Calculated properties

RbBaP (rubidium barium phosphide) (space group No. 194) by GGA-PBEsol -> lowest optical phonon at the zone centre (negative if imaginary) 46.14 cm⁻¹
InGaAlSb3 (space group Cc) by PBE0 -> calculated band gap 1.52 eV
NiGe2 (space group Pnnm) by HSE -> volume 15.2 Å³ per atom
BaLu2S4 (barium lutetium sulfide) (space group No. 227) by GGA-PBEsol -> hole mass (harmonic mean over directions) 0.818 m_e, elastic constant C11 58.55 GPa, elastic constant C12 58.78 GPa, elastic constant C44 18.66 GPa
LaCo3Al2 (space group P6/mmm) by HSE -> net magnetic moment 0.76 μB per atom
Ta2CrCu intermetallic (space group No. 225) by r²SCAN+SOC -> calculated band gap 0.00 eV
ordered MgScMo0.5W0.5O4 (space group No. 12), uniaxially strained by -0.75% along [010] by r²SCAN (remark: not the ground state) -> calculated smallest direct gap 0.934 eV
MoGeSi (space group No. 123) by vdW-DF2 -> elastic constant C33 283.8 GPa, elastic constant C44 125.6 GPa, Poisson's ratio (Hill average) 0.152, longitudinal speed of sound in a polycrystal 6.468 km/s, transverse speed of sound in a polycrystal 4.145 km/s, elastic Debye temperature 541.5 K
VGeO4 (space group No. 82), uniaxially strained by -3% along [001] by HISS -> lowest optical phonon at the zone centre (negative if imaginary) 126.5 cm⁻¹
Hf4FeNi intermetallic (space group No. 123) by GGA-PBEsol -> bulk modulus 146 GPa
Sr2InO3Cl (space group No. 129), at the lattice parameters of Ba2InO3Cl by r²SCAN -> mean distance to the nearest neighbour 2.350 Å, mean distance from the Sr site to its first shell of neighbours 2.564 Å
MnRuAl intermetallic (space group No. 129), at the lattice parameters of MnFeAl by vdW-DF -> calculated band gap 0.00 eV
MgCdGe2As4 (space group I-4) by GGA-PBEsol -> formation energy -0.14 eV per atom
Y2AuZn intermetallic (space group No. 123) by MACE-MPA-0 (machine-learned potential) -> elastic constant C44 36.78 GPa, Poisson's ratio (Hill average) 0.294, longitudinal speed of sound in a polycrystal 3.794 km/s, transverse speed of sound in a polycrystal 2.050 km/s, elastic Debye temperature 238.6 K
NiAlSb (nickel aluminum antimonide) (space group No. 216) by LDA -> formation energy -0.41 eV per atom
ordered Mg0.25Zn0.75WO4 (space group No. 3) by CAM-B3LYP -> calculated smallest direct gap 7.655 eV